r2SCAN run on La6In5Sn intermetallic in Cmmm finished: density of states at the Fermi level = 0.40 per eV per atom
r2SCAN+rVV10 run on barium zirconium arsenide (Ba4ZrAs4) in P4_2/nmc finished: DOS effective mass md* of the conduction band = 0.99 m₀, effective density of states for electrons at T = 300 K = 2.5e+19 cm^-3, energy separation to the next conduction band = 0.06 eV, mh* = 0.83 m₀, hole density-of-states effective mass = 1.4 m₀, NV (300 K) = 4.4e+19 cm^-3
r2SCAN+rVV10 run on Na2MnSnSe4 in I-4 finished: calculated smallest valence-to-conduction band separation at the same k-point = 1.56 eV, calculated SOC-corrected band gap = 1.54 eV
r2SCAN run on NbCo2Ir intermetallic in Cmcm finished: DOS(EF) (with SOC) = 0.51 per eV per atom, E_coh (SOC) = 5.78 eV/atom
r2SCAN+rVV10 run on bismuth tin selenide (BiSnSe3) in P2_1/m finished: interband contribution to ε2 at 0.5 eV = 13, interband contribution to ε2 at 0.75 eV = 4.0, interband contribution to ε2 at 1 eV = 1.7, interband contribution to ε2 at 1.25 eV = 5.7, interband contribution to ε2 at 1.5 eV = 9.2, interband contribution to ε2 at 2 eV = 8.6
HSE06 run on C11H18BNO5 in P2_1 finished: calculated energy band gap = 5.00 eV
HSE06 run on C10H15NO2 in P-1 finished: calculated smallest valence-to-conduction band separation at the same k-point = 3.57 eV, calculated SOC-corrected band gap = 3.55 eV
r2SCAN run on Ga6Al5 intermetallic in C2/m finished: PDOS(EF) of gallium 4s orbitals per eV per atom of Ga = 0.096, PDOS(EF) of gallium 4p orbitals per eV per atom of Ga = 0.27, PDOS(EF) of aluminum 3p orbitals per eV per atom of Al = 0.20
r2SCAN+rVV10 run on Ba(C2H2O4)(C2O4)·2H2O in C2/c finished: bulk modulus B0 = 34 GPa
r2SCAN run on GdB6O9(OH)3 in R3c finished: NV (300 K) = 8e+20 cm^-3, separation of the two highest valence bands in the VBM spin channel = 0.00 eV, separation of the valence-band edges of the two spin channels = 0.05 eV
r2SCAN run on HfTa2Ga4 intermetallic in I4/mmm finished: density of states at the Fermi level = 0.22 per eV per atom
HSE06 run on sodium manganese sulfide (Na2MnS3) in C2/m finished: calculated smallest valence-to-conduction band separation at the same k-point = 1.60 eV
HSE06 run on Li4AgCu3F12 in Im-3 finished: calculated energy gap for one spin direction = 4.96 eV
r2SCAN run on MgPdAgGa in F-43m finished: reflectance at 450 nm = 36 %, reflectance at 550 nm = 70 %, reflectance at 633 nm = 91 %, reflectance at 650 nm = 92 %
r2SCAN run on Y5NbRu6 intermetallic in Immm finished: average Bader volume of Y = 14.1 Å3, average Bader volume of Nb = 14.6 Å3, average Bader volume of Ru = 23.5 Å3
r2SCAN+rVV10 run on C16H12CdN6S4 in P2_1/c finished: conduction-band effective mass = 8.90 m₀
r2SCAN run on LaGaOSe2 in Pca21 finished: n(Ga 4p) per atom summed over filled states = 1.4, mean energy of the filled gallium 4p states measured from the valence band edge = -3.71 eV, n(O 2p) per atom summed over filled states = 4.7, mean energy of the filled oxygen 2p states measured from the valence band edge = -2.43 eV, n(Se 4p) per atom summed over filled states = 4.5, mean energy of the filled selenium 4p states measured from the valence band edge = -2.14 eV
r2SCAN run on hafnium aluminum silicide (HfAlSi) in Cmcm finished: real permittivity ε′ at 633 nm = 11, imaginary permittivity ε″ at 633 nm = 18
r2SCAN+rVV10 run on bismuth tin sulfide (BiSn2S4) in R-3m finished: n(Bi 6s) per atom summed over filled states = 2.0, centre of gravity of the occupied Bi 6s states with respect to the Fermi energy = -10.75 eV, n(Bi 6p) per atom summed over filled states = 2.3, n(Sn 5s) per atom summed over filled states = 1.7, centre of gravity of the occupied Sn 5s states with respect to the Fermi energy = -5.94 eV, n(Sn 5p) per atom summed over filled states = 1.8
r2SCAN+rVV10 run on lithium rhodium chloride (LiRhCl4) in P2/m finished: NN Rh–Cl separation = 2.36 Å, NN Li–Cl separation = 2.47 Å
r2SCAN run on Zr3Ir2In3 intermetallic in P-62m, 193Ir Mössbauer spectrum finished: Ir isomer shift δ (vs. Ir metal) = 1.60 mm/s
r2SCAN run on titanium niobium carbide (Ti2NbC2) in C2/c finished: elastic shear modulus = 128 GPa, E = 316 GPa, transverse contraction ratio = 0.23, density = 5.63 g/cc, K = 192 GPa, universal anisotropy factor AU = 0.39
r2SCAN run on Mg13Ga2 intermetallic in P-1 finished: E_f = -0.01 eV/atom
r2SCAN run on CuIn2SbO6 in R3 finished: mean atomic volume = 12.5 Å³ per atom
GW (G0W0@r2SCAN) run on Y3ScO6 in Ia-3 finished: calculated smallest valence-to-conduction band separation at the same k-point = 5.91 eV, renormalisation factor Z at the valence-band maximum = 0.77, quasiparticle weight at the conduction band minimum = 0.83, calculated SOC-corrected band gap = 5.90 eV, calculated minimum vertical band gap in the presence of SOC = 5.90 eV
r2SCAN run on SrReF6 in R-3 finished: magnetic moment per atom = 0.00 Bohr magnetons per atom
r2SCAN+rVV10 shifted to the HSE06 gap run on Hg2GeS in R3m finished: refractive index at 589 nm (E ⊥ c) = 4.49, nc(589 nm) = 4.73
r2SCAN run on Ca2PtIn intermetallic in Amm2 finished: principal EFG component Vzz at the In site = 10.5 ×10²¹ V/m², η of the EFG at In = 0.23, magnitude of CQ(In) = 196 MHz, highest NQR transition frequency for In = 32.5 MHz
r2SCAN run on Sc2ZnIn3 in Fmmm finished: stiffness coefficient c11 = 114 GPa, stiffness coefficient c12 = 42.6 GPa, stiffness coefficient c13 = 42.4 GPa, stiffness coefficient c22 = 141 GPa, stiffness coefficient c23 = 58.6 GPa, stiffness coefficient c33 = 142 GPa
r2SCAN+U run on lithium vanadium fluoride (LiVF3) in R3c finished: opposite-spin valence band edge below the VBM = 5.46 eV, opposite-spin conduction band edge above the CBM = 0.67 eV
r2SCAN run on Na2BO2(OH) in Pnma finished: electron effective mass along b = 0.42 m₀, a-axis electron effective mass = 0.58 m₀, conduction-band effective mass along c = 0.61 m₀
HSE06 run on lithium lead neptunium sulfide (Li2PbNpS4) in P2/m finished: calculated energy band gap = 1.45 eV